Calculated properties

With r2SCAN+rVV10, we obtain for a (101)-oriented surface of AsCl5 in P4/nmm (remark: perhaps lowered by a distortion) a surface energy γ of 0.12 J m-2.

Calculations on the (10-1) surface of LaTh2Sb3Te in Cc with r2SCAN+rVV10 (remark: may be polar) yield a surface energy γ of 1.04 J m-2.

With r2SCAN+rVV10, we obtain for the (210) surface of BaHgSnTe4 in Fdd2 (remark: perhaps lowered by a distortion) a surface energy γ of 0.45 J m-2.

Calculations on a (101)-oriented surface of TlZr2O2 (thallium zirconium oxide) in I4/mmm with r2SCAN yield a surface energy γ of 1.19 J m-2.

With r2SCAN, we obtain for a (100)-oriented surface of intermetallic Ti8Tc3Ni5 in Pm-3m a surface energy γ of 2.54 J m-2.

Calculations on a (010)-oriented surface of CdGa2Sb2Te in Imm2 with r2SCAN yield a surface energy γ of 0.36 J m-2.

With r2SCAN, we obtain for the (101) surface of Cs2LaF5 in Cmcm a surface energy γ of 0.26 J m-2.

With r2SCAN, we obtain for a (115)-oriented surface of Hf2Si (hafnium silicide) in Fddd a surface energy γ of 2.46 J m-2.

Calculations on a (331)-oriented surface of Heusler Pd2TiSn in Fm-3m with PBEsol yield a surface energy γ of 1.51 J m-2.

With r2SCAN, we obtain for a (201)-oriented surface of post-aragonite BaCO3 a surface energy γ of 0.47 J m-2.

Calculations on a (211)-oriented surface of Ca2Al2O5 (calcium aluminum oxide) in Ima2 with r2SCAN yield a surface energy γ of 1.60 J m-2.

Calculations on the (0001) surface of Be3B6C2 in R-3c with r2SCAN yield a surface energy γ of 0.22 J m-2.